DFT results

ωB97M-V//r²SCAN+rVV10 run on fluorinated bixbyite In2O3(111), with 3.4 F per nm², reaction InH* + F* + H2(g) → InH2* + HF(g) at a top In atom (originally bonded to 3 O and 3 F), 1.78 nm² cell (remark: not checked against measurements; a state may be metastable) finished: reaction energy ΔE for taking up the ligand = 1.61 eV
B2GP-PLYP-D3(BJ)//ωB97X-D3(BJ) run on the gas-phase dissociative ionization e⁻ + YHEt2 → YEt2 + H⁺ + 2 e⁻ (remark: not checked against measurements) finished: thermodynamic threshold (T = 0 K) = 16.64 eV
r²SCAN+rVV10 run on one HCl molecule on free-standing pristine hexagonal bilayer SiO2, at the transition state for passing through finished: wavenumber of the guest's highest vibration in the harmonic approximation (sheet immobilised) = 2863 1/cm, frozen-sheet ν̃_harm of the 2nd highest guest mode = 458 1/cm, 3rd largest harmonic wavenumber from the guest-only partial Hessian (sheet fixed) = 334 1/cm, 4th highest harmonic wavenumber of the guest species (membrane atoms fixed) = 259 1/cm, 5th highest harmonic wavenumber of the guest species (membrane atoms fixed) = 165 1/cm, magnitude of the imaginary frequency along the path for a fixed sheet = 139 1/cm
r²SCAN run on Ru (space group P63/mmc), free-standing 1.17 nm thick (10-10) film, 10 atomic layers, both faces Ru-terminated and cut 0.78 Å above the next layer, with 8.7 N atoms/nm² adsorbed in an ordered layer on the top face (remark: this method missed its lab check on elements' work functions; magnetic here, unlike the bulk, perhaps spuriously) finished: WF (avg. of top and bottom faces) = 5.26 eV
RPBE//rev-vdW-DF2 run on CCHCHCCHC* dissociation to CCHCHC* + CHC* on Si-terminated TiSi2 (C54) (111) (remark: the surface itself rearranges) finished: activation barrier relative to the adsorbed reactant = 1.89 eV
optB88-vdW//rev-vdW-DF2 run on Rh(CH3C(O)CC(CH3)O)(acac)2 adsorbed on Al/Rh-terminated RhAl(110), acac: acetylacetonate (remark: the same calculation in rev-vdW-DF2 missed its lab check; the surface itself rearranges; close to its periodic image, so may depend on the cell's size) finished: formation energy taking Rh(s), CH4(g), H2O(g) and H2(g) as the reference states = 12.85 eV
scalar-relativistic CCSD(T) run on S–Sc pair (neutral atoms, isolated), pair energy minus the sum of the isolated-atom energies, lowest state found (remark: not checked against measurements) finished: pair potential V(r) at r = 2 Å = -4.247 eV
GGA-PBEsol run on charge-compensated Cr-doped tetragonal HfO2 (P42/nmc) with Cr on 6.25% of cation sites and vacancies on 1.56% of O sites, zero stress, one Hf30Cr2O63 special quasirandom structure (SQS) (remark: not checked against measurements; the tetragonal cell is distorted, and is tetragonal only on average) finished: one third of the trace of the optical dielectric tensor = 5.15